| Formula | Symmetry | Case | Theory | Remark | Result |
|---|---|---|---|---|---|
| amorphous oxide of In and Ga in the atomic ratio 1:2 | - | In atom (bonded to 6 O; 3.87 Å from the defect) at an O vacancy (charge 0; the missing O was bonded to 1 In and 3 Ga; nearest metals Ga at 1.6 Å, Ga at 1.7 Å, Ga at 2.3 Å, In at 2.7 Å and Ga at 3.2 Å) | DFT (r2SCAN) | such values missed their lab check, which had only other elements; a learned potential made the glass; the sign means little, as η is near 1 | QCC C_Q for In-115 -105 MHz; electric field gradient asymmetry parameter 0.95 |
| the gas-phase dissociative ionization e⁻ + LaCl3(SMe2) → LaCl2(SMe2)⁺ + Cl + 2 e⁻ | - | - | CCSD(T)//ωB97X-D3(BJ) | not checked against measurements | thermochemical onset at 0 K 10.62 eV |
| β-Si3N4(0001) with 6.0 F and 6.0 NH per nm² | - | band of the N-H stretch of weakly hydrogen-bonded NH bonded to two Si (9 modes per cell), lateral cell size 1.5 nm² | r2SCAN+rVV10 | - | mean bond length ⟨r⟩ of the stretching bonds 1.014 Å; longitudinal interatomic force constant (Cartesian IFC) of the bond 41.4 eV/Å²; hydrogen-bonded H···F separation 2.27 Å |
| cubic BN (F-43m) doped with Zn on 1.56% of the B sites (1.3×10²¹ cm⁻³) | - | periodically repeated neutral dopants, lattice constants fixed at the undoped r2SCAN values, no SOC | LAK on r2SCAN geometries | not checked against measurements | calculated intrinsic band gap of the host material 5.527 eV |
| reaction Zr(cyclo[C(CH2)CHCHCHCH])* → Zr* + cyclo[C(CH2)CHCHCHCH]* on Si-terminated ZrSi2(021) (axes c < a < b) | - | - | RPBE//rev-vdW-DF2 | a much lower path may exist | reaction barrier measured from the adsorbed reactant 2.68 eV |
| Ni_6 on hydroxylated monoclinic HfO₂(1̄11) (2.3 terminal, 2.3 bridging OH per nm²) | - | most stable isomer lying flat on the surface | r2SCAN+rVV10 | - | min. d(Ni–Ni), intracluster 2.26 Å; shortest distance to a surface O atom 1.92 Å; Bader net charge on the supported cluster (positive = electron-deficient) 0.57 e; net spin magnetisation of the cluster by Hirshfeld partitioning 4.2 μ_B; cluster adhesion energy referenced to the unrelaxed gas-phase cluster in its supported shape (positive means bound) 6.20 eV |
| amorphous oxide of In and Zn in the atomic ratio 2:1 | - | O atom (bonded to 2 In and 2 Zn; 2.72 Å from the defect) at an O vacancy (charge +2; the missing O was bonded to 3 In; nearest metals In at 2.4 Å, In at 2.5 Å, Zn at 2.8 Å, In at 3.2 Å and In at 3.4 Å) | DFT (r2SCAN) | such values missed their lab check; a learned potential made the glass | C_Q (e²qQ/h) of ¹⁷O 3.85 MHz; electric field gradient asymmetry parameter 0.28 |
| Ge dangling bond back-bonded to two Ge and one O near the GeO₂/Ge(001) interface | - | 0.9 Å into the Ge from interface 1, total charge 0, reaction: among the atoms of Ge-H + HCl, a step that breaks Ge-H and O-H and forms Ge-Cl and H-H | DFT (r2SCAN) | one path at one site in one model; a more direct path may be much lower; not checked against measurements | E(TS) w.r.t. isolated passivated site (q = 0) + gas-phase HCl 1.46 eV |
| amorphous Ga₂O₃ | - | O atom (bonded to 3 Ga; 3.46 Å from the defect) at interstitial H (charge -1; as H on metal; nearest metals Ga at 1.6 Å, Ga at 1.8 Å, Ga at 3.3 Å, Ga at 3.3 Å and Ga at 3.4 Å) | DFT (r2SCAN) | such values missed their lab check; a learned potential made the glass; usually not the lowest form at this charge | C_Q (e²qQ/h) of ¹⁷O 5.61 MHz; electric field gradient asymmetry parameter 0.07 |
| Ni₂Al₃ | P3̄m1, No. 164 | iodine interstitial migration, stable configuration: substitutional I on the Al sublattice plus the ejected Al atom | RPBE on rescaled r2SCAN geometries | not checked against measurements; the lowest interstitial has a host atom off its site, which may take a high barrier to reach; in the undisturbed crystal it would dissolve less, bind to vacancies much more strongly and perhaps move faster; reaching this path from the most stable site may cost more | [001] migration barrier ΔE_mig without zero-point vibrational energy (ZPVE) 1.19 eV; diffusion barrier along [001] with r2SCAN zero-point correction 1.18 eV |
| Si(100)-(2×1), with one OH and one H on each dimer, and every OH on the same side of the row | - | F atom (bonded to Ta; F-Ta 1.90 Å; one of 4 alike) of intact adsorbed TaF5, coverage 0.85 per nm² | r2SCAN+rVV10 | the surface is metastable, as it has a lower form | height relative to the topmost heavy atom of the surface before adsorption 0.0 Å |
| t-HfO₂:Ag (P42/nmc) with 6.25% Ag on the cation sublattice and 4.69% charge-compensating V_O on the O sublattice | - | fully relaxed, single Hf₃₀Ag₂O₆₁ SQS | r2SCAN+rVV10 | this method missed its lab check; the tetragonal cell is distorted, and is tetragonal only on average | ΔE relative to the polar Pca2_1 phase -17.3 meV per formula unit |
| dissociation of adsorbed N₂H₄ into adsorbed NH₂NH and H on Ru(101̄5) with 1.8 preadsorbed Cp ligands per nm² | - | simulation cell of 1.69 nm² in the surface plane | r2SCAN+rVV10//rev-vdW-DF2 | the same calculation in rev-vdW-DF2 missed its lab check on clean surfaces' barriers; the clean surface's cell may differ in width | change in transition-state energy from the clean surface, with both energies relative to the gas 0.29 eV |
| hexafluoroacetylacetone (enol) adsorbed on hydroxylated rutile SnO2(110), with 4.7 terminal OH and 4.7 bridging OH per nm² | - | associative (non-dissociative) adsorption at 0.78 nm⁻² | r2SCAN+rVV10 | - | smallest H-acceptor separation among surface-donated O-H···O hydrogen bonds 1.80 Å; maximum change in O–H bond length upon adsorption -0.010 Å |
| ordered Ga₀.₂₅Al₀.₇₅P | P4̄3m, No. 215 | palladium on the gallium site, atomically ordered alloy | DFT (r2SCAN) | - | Bader charge of the Pd atom in charge state +2 0.03 e; Bader charge of the Pd atom in charge state -2 -0.11 e |
| otherwise H-terminated Ge(110) | - | band of the Ge-H stretch of GeH bonded to three Ge (2 modes per cell) beside the reacting site before the step BH3(g) → BH2* + H* (at two bonded surface atoms (bare Ge and bare Ge)), lateral cell size 1.4 nm² | rev-vdW-DF2 | - | mean bond length ⟨r⟩ of the stretching bonds 1.563 Å |
| a-GeO₂ | - | reaction Ge-O + CH3OH → Ge-OCH3 + H-O of one molecule with one Ge-O bond, representative scissile bond of 1.76 Å, attacked Ge center 4-fold coordinated by O, departing O 2-fold by Ge with a bond angle of 116° | rev-vdW-DF2 on r2SCAN+rVV10 geometries | the same calculation in r2SCAN+rVV10 missed its lab check on reaction energies; a learned potential made the glass | energy of the product minus that of the free molecule plus the empty glass 0.39 eV |
| a free-standing (-111) film of 6 cation layers cut from monoclinic (P21/c) Hf0.5Zr0.5O2 | - | Hf and Zr in alternate planes, with 2 H2O taken up on each face, doped with 2 Y for Hf and 1 O vacancy per 44 Å² cell, dopants in the outermost cation layer at the face with the higher vacuum level before doping | LDA on r2SCAN+rVV10 geometries | the same calculation in r2SCAN+rVV10 missed its lab check | ΔE_seg of Y from the middle of the slab (favorable if < 0) -0.875 eV per Y |
| substitutional Pd on the Ni site in amorphous Ni₅₀Ta₅₀ | - | mean value over the sites sampled | RPBE on r2SCAN geometries | the same calculation in r2SCAN missed its lab check; a learned potential made the glass; only 2 sites gave a value; sites were chosen for an easy hop of the host's atom | relative activation energy for vacancy hopping vs Ni (barrier difference less binding) -0.18 eV |
| H-containing P_Si complex near the interface of HfO₂/SiO₂ on Si₀.₇₅Ge₀.₂₅(001) coherently strained to Si | - | Si₀.₇₅Ge₀.₂₅ side, 2.1 Å from interface 1, i.e. the upper (001) face of Si₀.₇₅Ge₀.₂₅ meeting SiO₂ | DFT (r2SCAN) | one site in one model; includes a wider rearrangement of the stack; not checked against measurements | detachment energy of hydrogen as a free atom, with the charge state staying at 0 3.01 eV; energy released on binding a free H atom when EF lies at the top of the Si₀.₇₅Ge₀.₂₅ valence band 2.71 eV; binding energy relative to an isolated H atom with the Fermi level at midgap of Si₀.₇₅Ge₀.₂₅ (positive = bound) 2.99 eV; energy released on binding a free H atom with the Fermi level at the bottom of the Si₀.₇₅Ge₀.₂₅ conduction band 3.01 eV |
| amorphous oxide of Ga and Zn in the atomic ratio 1:1 | - | O atom (bonded to 2 Ga and 1 Zn; 2.78 Å from the defect) at interstitial H (charge -1; as H on metal; nearest metals Ga at 1.6 Å, Zn at 2.1 Å, Ga at 2.9 Å, Zn at 3.0 Å and Zn at 3.3 Å) | LAK on r2SCAN geometries | such values missed their lab check; a learned potential made the glass; usually not the lowest form at this charge | C_Q (e²qQ/h) of ¹⁷O 5.62 MHz |
| clean bixbyite Y₂O₃(111) surface | - | C atom (in C2H5S; bonded to 3 H and C) of reacted EtSH (split into C2H5S (on Y) and H (on O)), surface coverage 0.52 nm⁻² | r2SCAN ΔSCF on r2SCAN+rVV10 geometries | its lab check passed, but had no case like this; other products may be lower | binding energy Eb of the carbon 1s level with respect to the vacuum level of the surface without adsorbates (calibrated to one measured line) 289.78 eV |
| gas-phase dissociative electron attachment e⁻ + Ti(OMe)4(NHMe2) → Ti(OMe)4⁻ + HNMe2 | - | - | r2SCAN-D4//ωB97X-D3(BJ) | not checked against measurements | thermochemical onset at 0 K 0.56 eV |
| complex of an O vacancy and 2 substitutional Al (replacing 2 neighboring Hf) close to the amorphous HfO₂/amorphous InGaZnO₄ interface | - | distance from interface 1 into the amorphous HfO₂: 5.7 Å | hybrid DFT (HSE06) | one site in one model; the defect moves or rebonds away from this site; includes a wider rearrangement of the stack; this method missed its lab check | thermodynamic charge-state transition energy (+2/0) measured from the valence band top of amorphous InGaZnO₄ 1.50 eV |
| clean Ir(111) | - | band of the bend of IrH bonded to 9 Ir (the higher in wavenumber of 2 such; one mode per cell) at the reacting site before the step Br* + H* → HBr (earlier: HBr dissociates at a bond to H), lateral cell size 1.0 nm² | r2SCAN+rVV10 | such values missed their lab check in r2SCAN+rVV10 | vibrational frequency in the harmonic approximation 463 cm^-1; ν̃_harm with H replaced by ²H 328 cm^-1 |
| Si2N2O | Cmc21 | vanadium (V, which isn't a vacancy) on Si's site, net spin 1 μB at charge 0 and 2 μB at charge -1 | HSE06 + one-dimensional multiphonon theory | other routes probably dominate; such values missed their lab check badly, and real capture can be far faster | electron-capture cross section of the 0 charge state at 300 K, direct multiphonon process 2.1e-24 cm²; electron-capture cross section of the 0 charge state at 450 K, direct multiphonon process 1e-23 cm²; direct multiphonon electron capture coefficient at 300 K for the defect in charge state 0 3.7e-17 cm³/s; activation energy of the electron capture cross-section near 300 K, charge state 0 0.07 eV; hole capture cross section by direct multiphonon emission at 300 K for the defect in charge state -1 1.3e-22 cm²; hole capture cross section by direct multiphonon emission at 150 K for the defect in charge state -1 7.3e-23 cm² |
| gas-phase ligand exchange TaCp(CO)4 + AlH3 → TaH(CO)4 + AlH2Cp | - | - | PBE0-D3(BJ)//ωB97X-D3(BJ) | not checked against measurements | TS enthalpy at 298 K relative to separated reactants (singlet pathway, step 1 of 2) 56.0 kJ mol⁻¹ |
| initially clean TiO₂-terminated tetragonal SrTiO₃(001) slab with 0.8 HBr per square nanometre adsorbed | - | lateral cell area of 1.21 nm² | r2SCAN+rVV10 | from a provisional projection | average Br–Ti ICOHP of added Br bonded to 1 Ti -3.99 eV; ICOBI bond index of the Br–Ti bonds, averaged over added Br with Ti coordination number 1 0.90 |
| amorphous oxide of Ga and Zn in the atomic ratio 5:1 | - | Zn atom (bonded to 4 O; 3.24 Å from the defect) at interstitial H (charge -1; as a hydroxyl; nearest metals Ga at 2.5 Å, Ga at 2.8 Å, Ga at 2.8 Å, Ga at 2.8 Å and Zn at 3.2 Å) | DFT (r2SCAN) | not checked against measurements; a learned potential made the glass; metals trap two of the electrons; without the cell's charged background, about 0.2 eV higher per unit of positive charge; with the core hole its sign may differ | initial-state ΔBE(Zn 1s) vs. the Zn mean in the defect-free film 0.49 eV; Zn 1s binding energy shift without final-state effects, relative to the same atom in the absence of the defect 0.12 eV |
| reaction Si3H8* → SiH3SiH2* + SiH3* on Si-terminated MnP-type RhSi(011) (axes b < a < c) precovered with 4.4 PF3 per nm² | - | simulation cell of 1.58 nm² in the surface plane | r2SCAN+rVV10//rev-vdW-DF2 | not checked against measurements; it may split as it lands; an adsorbed state may be short-lived | ΔE of reaction with adsorbates at infinite separation -0.86 eV |
| amorphous oxide of In and Zn in the atomic ratio 1:5 | - | Zn atom (bonded to 5 O; to 4 O without the defect; 3.70 Å from the defect) at an O vacancy with one H 2.6 Å away (charge +1; as H on metal; the missing O was bonded to 1 In and 3 Zn; the metals nearest to the vacant site are Zn at 2.4 Å, Zn at 2.6 Å, Zn at 2.7 Å, In at 2.9 Å and Zn at 3.1 Å) | DFT (r2SCAN) | such values missed their lab check; a learned potential made the glass; includes a lasting rearrangement of the glass | C_Q(⁶⁷Zn) -23.6 MHz; electric field gradient asymmetry parameter 0.04 |
| lateral Ti transport along the coincidence interface of the (111) face of Rh with the Si-terminated (111) face of 3C-SiC | - | lattices matched 4:3 by surface cells, in-plane rotation 30°, SiC lattice strained to fit by 0.7% and 0.7% | RPBE | the same calculation in r2SCAN missed its lab check; an idealized interface | energy of Ti in the substitutional position above its ground-state configuration there 0.00 eV; energy of substitutional Ti paired with an Rh-site vacancy, relative to the lowest-energy Ti state there 1.21 eV |